When an O atom (bonded to 1 Ga and 3 Zn; 3.66 Å from the defect) at interstitial H (charge +1; as a hydroxyl; nearest metals Zn at 2.5 Å, Zn at 2.5 Å, Zn at 2.5 Å, Zn at 2.9 Å and Ga at 2.9 Å) in amorphous Ga-Zn oxide (Ga:Zn = 1:2) is calculated with r2SCAN (remark: such values missed their lab check; a learned potential made the glass), the quadrupole coupling C_Q of ¹⁷O is 1.84 MHz and the field-gradient asymmetry η is 0.68.
We ran HSE06 on r2SCAN geometries on an O atom (bonded to 1 In and 2 Ga; to 2 In and 2 Ga without the defect; 3.44 Å from the defect) at interstitial H (charge -1; as a hydroxyl; nearest metals Ga at 2.3 Å, In at 2.7 Å, Ga at 2.9 Å, In at 2.9 Å and Ga at 2.9 Å) in amorphous In-Ga-Zn oxide (In:Ga:Zn = 2:2:1) (remark: such values missed their lab check; a learned potential made the glass; metals trap two of the electrons, and in HSE06 such forms are almost never as stable as charge +1) and found that its quadrupole coupling C_Q of ¹⁷O is -3.83 MHz.
When an O atom (neighbours Zn at 1.98 Å (which has 4 O), In at 2.10 Å (4 O), Zn at 2.11 Å (4 O), In at 2.17 Å (5 O); 2.49 Å from the defect) at an O vacancy (charge +2; the missing O was bonded to 1 In, 1 Ga and 1 Zn; nearest metals Ga at 2.1 Å, In at 2.5 Å, Zn at 2.5 Å, In at 3.3 Å and Ga at 3.4 Å) in amorphous InGaZnO4 of low density (4.75 g/cm³) is calculated with LAK on r2SCAN geometries (remark: such values missed their lab check; a learned potential made the glass), the quadrupole coupling C_Q of ¹⁷O is -2.48 MHz and the field-gradient asymmetry η is 0.71.
We ran LAK on r2SCAN geometries on an O atom (bonded to 2 In and 1 Ga; 3.46 Å from the defect) at an O vacancy (charge 0; the missing O was bonded to 3 In; nearest metals In at 1.9 Å, In at 1.9 Å, In at 2.0 Å, Ga at 3.5 Å and In at 3.8 Å) in non-crystalline In–Ga–Zn oxide with [In]:[Ga]:[Zn] = 3:1:1 (remark: such values missed their lab check; a learned potential made the glass) and found that its quadrupole coupling C_Q of ¹⁷O is 3.70 MHz.
When an O atom (bonded to 1 Ga and 3 Zn; 3.02 Å from the defect) at an O vacancy (charge 0; the missing O was bonded to 4 Zn; nearest metals Zn at 1.6 Å, Zn at 1.7 Å, Zn at 1.8 Å, Zn at 1.9 Å and Zn at 2.7 Å) in amorphous In-Ga-Zn oxide (In:Ga:Zn = 1:3:6) is calculated with HSE06 on r2SCAN geometries (remark: such values missed their lab check; a learned potential made the glass), the quadrupole coupling C_Q of ¹⁷O is 2.92 MHz.
We ran LAK on r2SCAN geometries on an O atom (of a hydroxyl; neighbours Ga at 1.94 Å (which has 5 O), In at 2.26 Å (7 O); H at 0.975 Å; 0.97 Å from the defect) at interstitial H (charge -1; as a hydroxyl; nearest metals Ga at 2.4 Å, In at 2.6 Å, Zn at 2.7 Å, In at 2.7 Å and In at 2.9 Å) in non-crystalline In–Ga–Zn oxide with [In]:[Ga]:[Zn] = 3:1:2 (remark: such values missed their lab check; a learned potential made the glass; metals trap two of the electrons, and in HSE06 such forms are almost never as stable as charge +1; includes a lasting rearrangement of the glass) and found that its quadrupole coupling C_Q of ¹⁷O is -6.84 MHz and its field-gradient asymmetry η is 0.76.
We ran LAK on r2SCAN geometries on an O atom (bonded to 2 In, 1 Ga and 1 Zn; 3.31 Å from the defect) at interstitial H (charge -1; as a hydroxyl; nearest metals Ga at 2.4 Å, Ga at 2.4 Å, In at 2.6 Å, In at 2.6 Å and Ga at 3.0 Å) in non-crystalline In–Ga–Zn oxide with [In]:[Ga]:[Zn] = 1:3:2 (remark: such values missed their lab check; a learned potential made the glass; it may ionize in a larger cell; metals trap two of the electrons, and in HSE06 such forms are almost never as stable as charge +1) and found that its quadrupole coupling C_Q of ¹⁷O is 3.92 MHz.
When an O atom (bonded to 3 In at 2.07 to 2.13 Å) (the lower in coupling of 2 such) in In2O3 (amorphous) (pristine structure from quench run 2) is calculated with LAK on r2SCAN geometries (remark: such values missed their lab check; a learned potential made the glass), the quadrupole coupling C_Q of ¹⁷O is 4.36 MHz.
When an O atom (bonded to 2 Ga and 1 Zn; 3.43 Å from the defect) at an O vacancy (charge 0; the missing O was bonded to 1 In and 2 Zn; nearest metals In at 1.8 Å, Zn at 1.8 Å, Zn at 2.2 Å, Zn at 2.8 Å and In at 3.4 Å) in non-crystalline In–Ga–Zn oxide with [In]:[Ga]:[Zn] = 1:1:2 is calculated with LAK on r2SCAN geometries (remark: such values missed their lab check; a learned potential made the glass), the quadrupole coupling C_Q of ¹⁷O is 4.02 MHz.
We ran LAK on r2SCAN geometries on an O atom (bonded to 1 In, 1 Ga and 2 Zn; 3.27 Å from the defect) at an O vacancy (charge 0; the missing O was bonded to 1 In, 1 Ga and 1 Zn; nearest metals Ga at 1.5 Å, In at 1.9 Å, Zn at 2.5 Å, Ga at 3.4 Å and Zn at 3.5 Å) in non-crystalline In–Ga–Zn oxide with [In]:[Ga]:[Zn] = 2:1:1 (remark: such values missed their lab check; a learned potential made the glass) and found that its quadrupole coupling C_Q of ¹⁷O is 3.50 MHz.
We ran r2SCAN on an O atom (bonded to 2 In and 2 Ga; 3.06 Å from the defect) at interstitial H (charge -1; as a hydroxyl; nearest metals In at 2.6 Å, Ga at 2.6 Å, Ga at 2.8 Å, In at 2.8 Å and In at 3.1 Å) in amorphous In-Ga-Zn oxide (In:Ga:Zn = 10:1:1) (remark: such values missed their lab check; a learned potential made the glass; it may ionize in a larger cell; metals trap two of the electrons, and in HSE06 such forms are almost never as stable as charge +1; includes a lasting rearrangement of the glass) and found that its quadrupole coupling C_Q of ¹⁷O is -2.18 MHz and its field-gradient asymmetry η is 0.42.
When an O atom (bonded to 3 In and 1 Zn; 3.02 Å from the defect) at an O vacancy holding two H (charge +2; as one H on metal and a hydroxyl; the missing O was bonded to 2 In and 1 Zn; nearest metals In at 2.0 Å, In at 2.1 Å, Zn at 2.3 Å, In at 3.2 Å and Zn at 3.3 Å) in non-crystalline In–Ga–Zn oxide with [In]:[Ga]:[Zn] = 5:1:3 is calculated with HSE06 on r2SCAN geometries (remark: such values missed their lab check; a learned potential made the glass), the quadrupole coupling C_Q of ¹⁷O is -1.45 MHz.
We ran LAK on r2SCAN geometries on an O atom (bonded to 2 In and 2 Zn; 3.72 Å from the defect) at interstitial H (charge -1; as H on metal; nearest metals Zn at 1.6 Å, In at 1.9 Å, Zn at 2.7 Å, Zn at 2.8 Å and Zn at 2.8 Å) in amorphous In-Zn oxide (In:Zn = 1:2) (remark: such values missed their lab check; a learned potential made the glass; the structure isn't a minimum in HSE06; usually not the lowest form at this charge) and found that its quadrupole coupling C_Q of ¹⁷O is 2.18 MHz.
We ran LAK on r2SCAN geometries on an O atom (bonded to 2 Ga and 1 Zn; 3.96 Å from the defect) at interstitial H (charge +1; as a hydroxyl; nearest metals Ga at 2.2 Å, Ga at 2.3 Å, Ga at 2.6 Å, Ga at 2.8 Å and Ga at 3.4 Å) in amorphous Ga-Zn-O with Ga:Zn = 2:1 (remark: such values missed their lab check; a learned potential made the glass; the sign means little, as η is near 1) and found that its quadrupole coupling C_Q of ¹⁷O is -4.98 MHz.
We ran HSE06 on r2SCAN geometries on an O atom (bonded to 2 Ga and 2 Zn; 2.79 Å from the defect) at an O vacancy holding one H (charge -1; as H on metal; the missing O was bonded to 3 Ga; nearest metals Ga at 1.8 Å, Ga at 1.9 Å, Ga at 2.3 Å, Zn at 3.1 Å and Zn at 3.2 Å) in amorphous Ga-Zn-O with Ga:Zn = 1:1 (remark: such values missed their lab check; a learned potential made the glass; metals trap two of the electrons, and in HSE06 such forms are almost never as stable as charge +1) and found that its quadrupole coupling C_Q of ¹⁷O is -2.53 MHz.
We ran HSE06 on r2SCAN geometries on an O atom (bonded to 2 Ga and 1 Zn; 2.90 Å from the defect) at an O vacancy holding one H (charge -1; as H on metal; the missing O was bonded to 1 In and 3 Zn; nearest metals Zn at 1.6 Å, Zn at 1.8 Å, In at 2.0 Å, Zn at 2.1 Å and Zn at 3.5 Å) in non-crystalline In–Ga–Zn oxide with [In]:[Ga]:[Zn] = 1:1:4 (remark: such values missed their lab check; a learned potential made the glass; it may ionize in a larger cell; metals trap two of the electrons, and in HSE06 such forms are almost never as stable as charge +1) and found that its quadrupole coupling C_Q of ¹⁷O is 3.85 MHz.
We ran HSE06 on r2SCAN geometries on an O atom (bonded to 1 In and 2 Ga; 2.56 Å from the defect) at an O vacancy holding two H (charge 0; as two H on metals; the missing O was bonded to 1 In and 3 Ga; nearest metals Ga at 2.1 Å, Ga at 2.1 Å, In at 2.3 Å, Ga at 2.8 Å and In at 3.5 Å) in amorphous In-Ga-O with In:Ga = 1:5 (remark: such values missed their lab check; a learned potential made the glass) and found that its quadrupole coupling C_Q of ¹⁷O is 5.56 MHz.
We ran r2SCAN on an O atom (bonded to 3 Ga; 3.93 Å from the defect) at interstitial H (charge +1; as a hydroxyl; nearest metals In at 2.5 Å, Ga at 2.5 Å, In at 2.6 Å, Ga at 3.0 Å and Ga at 3.0 Å) in non-crystalline In–Ga–Zn oxide with [In]:[Ga]:[Zn] = 1:2:1 (remark: such values missed their lab check; a learned potential made the glass; includes a lasting rearrangement of the glass) and found that its quadrupole coupling C_Q of ¹⁷O is 6.05 MHz and its field-gradient asymmetry η is 0.18.
We ran HSE06 on r2SCAN geometries on an O atom (bonded to 2 In and 1 Ga; 2.71 Å from the defect) at an O vacancy (charge +2; the missing O was bonded to 2 In and 1 Ga; nearest metals Ga at 2.2 Å, In at 2.5 Å, In at 2.6 Å, Ga at 3.1 Å and In at 3.4 Å) in non-crystalline In–Ga–Zn oxide with [In]:[Ga]:[Zn] = 1:4:1 (remark: such values missed their lab check; a learned potential made the glass) and found that its quadrupole coupling C_Q of ¹⁷O is 5.43 MHz.
We ran r2SCAN on an O atom (bonded to 2 Ga and 1 Zn; 2.78 Å from the defect) at interstitial H (charge -1; as H on metal; nearest metals Ga at 1.5 Å, Ga at 2.0 Å, Ga at 3.2 Å, Zn at 3.3 Å and Ga at 3.6 Å) in amorphous Ga-Zn oxide (Ga:Zn = 5:1) (remark: such values missed their lab check; a learned potential made the glass; usually not the lowest form at this charge; includes a lasting rearrangement of the glass) and found that its quadrupole coupling C_Q of ¹⁷O is 4.89 MHz and its field-gradient asymmetry η is 0.26.
We ran LAK on r2SCAN geometries on an O atom (bonded to 1 In and 2 Ga at 1.86 to 2.15 Å) in amorphous In-Ga oxide (In:Ga = 1:1) (defect-free, quenched sample 4) (remark: such values missed their lab check; a learned potential made the glass) and found that its quadrupole coupling C_Q of ¹⁷O is 3.88 MHz.
When an O atom (bonded to 3 In and 1 Ga at 1.89 to 2.36 Å) in amorphous In-Ga-Zn oxide (In:Ga:Zn = 4:2:3) (defect-free, quenched sample 1) is calculated with r2SCAN (remark: such values missed their lab check; a learned potential made the glass), the quadrupole coupling C_Q of ¹⁷O is 1.56 MHz and the field-gradient asymmetry η is 0.00.
We ran r2SCAN on an O atom (bonded to 1 In and 3 Zn; 3.98 Å from the defect) at interstitial H (charge +1; as a hydroxyl; nearest metals Zn at 2.5 Å, Zn at 2.6 Å, In at 2.8 Å, Zn at 2.9 Å and Zn at 3.0 Å) in non-crystalline In–Ga–Zn oxide with [In]:[Ga]:[Zn] = 2:1:2 (remark: such values missed their lab check; a learned potential made the glass) and found that its quadrupole coupling C_Q of ¹⁷O is -2.91 MHz and its field-gradient asymmetry η is 0.84.